DFT results

When Ti6BAs2 (P-62m) is calculated with DFT-r2SCAN, the heat of formation is -0.9 eV atom⁻¹.
We ran r2SCAN+rVV10 on C34H20N2O8 (P-1) and found that its heat of formation is -0.2 eV atom⁻¹.
When Ag2MnSbSe4 (Pmn21) is calculated with r2SCAN+rVV10, the heat of formation is -0.3 eV atom⁻¹.
We ran DFT-r2SCAN on AlLaMg (P-62m) and found that its heat of formation is -0.3 eV atom⁻¹.
When IrO$_6$Ra$_2$Y (Fm-3m) is calculated with DFT-r2SCAN, the heat of formation is -2.6 eV atom⁻¹.
We ran DFT-r2SCAN on CsLu(SeO4)2 (P-3) and found that its heat of formation is -1.7 eV atom⁻¹.
When Cs$_2$O$_6$PbPu (C2/m) is calculated with DFT-r2SCAN, the heat of formation is -1.9 eV atom⁻¹.
When Cl$_8$Pa$_2$S (C2/m) is calculated with r2SCAN+rVV10, the heat of formation is -2.1 eV atom⁻¹.
When B$_2$Ni$_2$Zr (Cmc2$_1$) is calculated with DFT-r2SCAN, the heat of formation is -0.6 eV atom⁻¹.
We ran DFT-r2SCAN on CsCu$_3$Er$_2$S$_5$ (Cmcm) and found that its heat of formation is -1.5 eV atom⁻¹.
When cubic double perovskite CrO$_6$SbSr$_2$ is calculated with r2SCAN+U, the heat of formation is -2.6 eV atom⁻¹.
We ran DFT-r2SCAN on ScTi$_2$Zn$_6$ (P6/mmm) and found that its heat of formation is -0.3 eV atom⁻¹.